DFT results

Formula	Case	Functional	Remark	Energy of reaction for ligand uptake [eV]
α-AlF3(01-12) at its fivefold site	reaction Al* + F* + Hacac(g) → Al(acac)* + HF(g) at a top Al atom (originally bonded to 5 F), 1.92 nm² cell	HSE06-D3(BJ)//r2SCAN+rVV10	not checked against measurements	-1.20
Cl-covered monoclinic HfO2(-111), 9.2 Cl atoms/nm²	reaction Hf* + N2H4(g) → Hf(N2H4)* at a top Hf atom (originally bonded to 4 O and 3 Cl), lateral cell area of 1.31 nm²	HSE06-D3(BJ)//r2SCAN+rVV10	not checked against measurements; includes the strain of a crowded layer; may include a rearrangement of the surface	-1.72
bare alpha-Al2O3(0001)	reaction Al* + Hacac(g) → Al(acac)* + H* (on O) at a top Al atom (originally bonded to 3 O), lateral cell area of 1.37 nm²	rev-vdW-DF2//r2SCAN+rVV10	not checked against measurements	-2.83
sixfold-coordinated site on ScF3(100)	reaction ScCl2* + F* + HCl(g) → ScCl3* + HF(g) at a top Sc atom (originally bonded to 6 F), lateral cell area of 1.62 nm²	rev-vdW-DF2//r2SCAN+rVV10	not checked against measurements; a state may be metastable	0.63
HfF4 in amorphous form	reaction Hf* + F* + Ga(NMe2)3(g) → Hf(NMe2)* + GaF(NMe2)2(g) at a top Hf atom (originally bonded to 6 F), lateral cell area of 1.39 nm²	ωB97M-V//r2SCAN+rVV10	not checked against measurements; one site of one small amorphous model	0.08
β-Ga2O3 (010), clean surface	reaction GaCl3(NH3)* + NH3(g) → GaCl3(NH3)2* at a top Ga atom (originally bonded to 3 O), lateral cell area of 1.37 nm²	rev-vdW-DF2//r2SCAN+rVV10	not checked against measurements; a state may be metastable; the surface is metastable, as it has a lower form	-0.91
β-ZrF4(100) with one added ZrF4 unit	reaction ZrCl* + F* + SiCl4(g) → ZrCl2* + SiFCl3(g) at the added Zr atom (originally bonded to 6 F), 1.54 nm² cell	ωB97M-V//r2SCAN+rVV10	not checked against measurements	-0.22
ZnF2(110)	reaction ZnBr* + F* + SiBr4(g) → ZnBr2* + SiFBr3(g) at a top Zn atom (originally bonded to 5 F), lateral cell area of 1.65 nm²	RPBE//r2SCAN+rVV10	not checked against measurements	-0.42
SnF4(001)	reaction Sn(NMe2)* + F* + HNMe2(g) → Sn(NMe2)2* + HF(g) at a top Sn atom (originally bonded to 6 F), lateral cell area of 1.65 nm²	HSE06-D3(BJ)//r2SCAN+rVV10	not checked against measurements; a state may be metastable	0.47
fluorinated monoclinic HfO2(-111), with 18.3 F per nm²	reaction Hf(OCH3)3* + F* + CH3OH(g) → Hf(OCH3)4* + HF(g) at a top Hf atom (originally bonded to already come out onto the surface, 6.3 Å from its site, and has 6 F), in a rebuilt form of the surface, 1.31 nm² cell	rev-vdW-DF2//r2SCAN+rVV10	not checked against measurements; includes a rearrangement of the surface; the surface has many rebuilt forms, and lower ones may exist; the surface is metastable, as it has a lower form	0.23
F-terminated wurtzite ZnO(10-10) with 11.9 F/nm²	reaction Zn(CO)* + CO(g) → Zn(CO)2* at a top Zn atom (originally bonded to 4 F and 1 O), lateral cell area of 1.34 nm²	RPBE//r2SCAN+rVV10	not checked against measurements; a state may be metastable; the surface is metastable, as it has a lower form	0.35
ZrF4(-111) in the β phase	reaction Zr(acac)3* + F* + Sn(acac)2(g) → Zr(acac)4* + SnF(acac)(g) at a top Zr atom (originally bonded to 6 F), lateral cell area of 1.80 nm²	ωB97M-V//r2SCAN+rVV10	not checked against measurements; a state may be metastable	0.14